Within DD-PBE0 on HSE06 geometries, a Ni-on-B substitution in BN (boron nitride) in F-43m (-1 charge state, spin-1, near-Cs symmetry) is found to have a net spin on all the B atoms of 0.05 electrons, a net spin on all the N atoms of 0.43 electrons and a net spin on all the Ni atoms of 1.52 electrons. Within HSE, a B-on-C substitution neighboring a Be-on-Si substitution in 4H-carborundum in P6_3mc (polytype: 4H, defect charge: 0, total spin: 1/2, Si site: hexagonal, C site: quasi-cubic, approx. defect point group: Cs) (remark: this charge is never the stable one; probably depends on the cell's size) is found to have a net spin on all the B atoms of 0.14 electrons, a net spin on all the Be atoms of 0.01 electrons, a net spin on all the C atoms of 0.77 electrons and a net spin on all the Si atoms of 0.08 electrons.